Calculated properties

When N trapped at a vacancy of W in WC [P-6m2] (N next to 5 W and 1 C, host C displaced off the lattice sites) is calculated with r²SCAN+rVV10 on rescaled r²SCAN geometries (remark: not checked against measurements), the binding energy of interstitial N to the vacancy (positive if they attract, without zero-point energy) is 4.57 eV and the binding energy of interstitial N to the vacancy (positive if they attract, with zero-point energy from r2SCAN) is 4.63 eV.

When an O atom (bonded to 2 Ga and 1 Zn; 2.81 Å from the defect) at interstitial H (charge -1; as H on metal; nearest metals Ga at 1.6 Å, Zn at 2.3 Å, Zn at 2.4 Å, Ga at 2.7 Å and Zn at 3.1 Å) in amorphous In-Ga-Zn oxide (In:Ga:Zn = 1:3:2) is calculated with LAK on r²SCAN geometries (remark: such values missed their lab check; a learned potential made the glass; usually not the lowest form at this charge; the sign means little, as η is near 1), the quadrupole coupling C_Q of ¹⁷O is -2.93 MHz.

We ran r²SCAN on monoclinic (P21/c) HfO2 with Sc on 6.25% of the cation sites and V on 6.25% of the cation sites (stress-free, one quasi-random Hf28Sc2V2O64 cell) (remark: not checked against measurements) and found that its shortest edge of the pseudocubic cell is 5.088 Å, its middle edge of the pseudocubic cell is 5.145 Å and its longest edge of the pseudocubic cell is 5.315 Å.

We ran r²SCAN on a Ga atom (bonded to 4 O; 2.85 Å from the defect) at an O vacancy with one H 3.7 Å away (charge -1; as H on metal; the missing O was bonded to 1 In and 2 Ga; the metals nearest to the vacant site are In at 1.5 Å, In at 2.0 Å, In at 2.4 Å, In at 3.3 Å and Ga at 3.3 Å) in amorphous In-Ga oxide (In:Ga = 1:1) (remark: not checked against measurements; a learned potential made the glass; it may ionize in a larger cell; metals trap two of the electrons, and in HSE06 such forms are almost never as stable as charge +1; without the cell's charged background, about 0.2 eV higher per unit of positive charge; with the core hole its sign may differ) and found that its initial-state Ga 1s binding-energy shift (relative to its element's mean in the defect-free film) is 0.44 eV and its initial-state Ga 1s binding-energy shift (relative to the same atom without the defect) is 0.02 eV.

We ran transition-state theory on r²SCAN+rVV10 with PBEsol's prefactor on a single Ta adatom at an A step (with a square microfacet) of Pt(111) (remark: this method missed its lab check on barriers; the adatom is metastable, as it's lower once it enters or rearranges the surface; the program warned about an electronic state; the slab's magnetism may be an artefact) and found that its rate per path of hopping along the step's foot (25 °C) is 2.5e-05 s⁻¹, its rate per path of hopping along the step's foot (100 °C) is 0.070 s⁻¹, its rate per path of hopping along the step's foot (250 °C) is 590 s⁻¹ and its rate per path of hopping along the step's foot (400 °C) is 88000 s⁻¹.

When an O atom (bonded to 1 Ga and 3 Zn; 3.48 Å from the defect) at an O vacancy (charge 0; the missing O was bonded to 2 In and 1 Zn; nearest metals Zn at 1.3 Å, In at 2.1 Å, In at 2.2 Å, Ga at 2.9 Å and Ga at 3.0 Å) in amorphous InGaZnO_x (In/Ga/Zn molar ratio 2/1/3) is calculated with r²SCAN (remark: not checked against measurements; a learned potential made the glass; with the core hole its sign may differ), the initial-state O 1s binding-energy shift (relative to its element's mean in the defect-free film) is 0.50 eV and the initial-state O 1s binding-energy shift (relative to the same atom without the defect) is -0.07 eV.

We ran r²SCAN+rVV10 on an otherwise bare Y2O3(111) slab in the bixbyite structure carrying 0.5 adsorbed HBr per nm² (1.94 nm² surface cell) and found that its mean Bader charge (added Br bonded to 3 Y) is -0.80 e and its mean Br-Y bond length (added Br bonded to 3 Y) is 3.083 Å.

We ran ωB97M-V/C-PCM//B3LYP-D4 with no outer waters and a literature proton hydration energy on the aqueous-phase deprotonation [Zr(C2O4)(H2O)6]²⁺ → [Zr(C2O4)(OH)(H2O)4]⁺ + H⁺ + H2O (ligand, in any protonation state: oxalate) (remark: the same calculation in ωB97M-V/SMD missed its lab check) and found that its pKa at 25 °C is -11.8.

When a Ga vacancy near the interface of Al2O3 on Ga-terminated GaAs(001) (3.2 Å into the GaAs from interface 1, the upper cation-terminated (001) face of GaAs against Al2O3, at a site bonded to 4 As, Fermi level at the VBM of GaAs, against α-Ga) is calculated with HISS (remark: one site in one model; includes a wider rearrangement of the stack; a hybrid's energy for a metal is a doubtful reference; not checked against measurements), the formation energy (charge -1) is 4.03 eV.

We ran r²SCAN+rVV10 on the P21/c monoclinic phase of HfO2 with C dopants at 3.12% of anion sites and charge-neutralizing O vacancies at 3.12% of sites (σ = 0, Hf32C2O60 supercell) and found that its effective coordination number of Hf is 6.5, its mean bond length of Hf is 2.127 Å, its effective coordination number of C is 3.9, its mean bond length of C is 2.116 Å, its effective coordination number of O is 3.4 and its mean bond length of O is 2.128 Å.

We ran HISS on V_O with added H near the a-La2O3/a-SiO2 interface (in the amorphous La2O3, 1.8 Å away from interface 1) (remark: one site in one model; a nearby site is lower; a lower state of another sort isn't counted; not checked against measurements) and found that its binding energy (positive if bound) relative to a free H atom (charge +1 before and after) is 3.60 eV.

When the gas-phase reaction SiF(OCH3)3 + HF → SiF2(OCH3)2 + CH3OH is calculated with transition-state theory with Eckart tunneling on r²SCAN-D4//ωB97X-D3(BJ) (remark: the same calculation in ωB97M-V missed its lab check on rates), the log10 of the rate constant in cm³ molecule⁻¹ s⁻¹ (100 °C, high-pressure limit) is -19.4, the log10 of the rate constant in cm³ molecule⁻¹ s⁻¹ (200 °C, high-pressure limit) is -18.2, the log10 of the rate constant in cm³ molecule⁻¹ s⁻¹ (300 °C, high-pressure limit) is -17.3 and the log10 of the rate constant in cm³ molecule⁻¹ s⁻¹ (400 °C, high-pressure limit) is -16.7.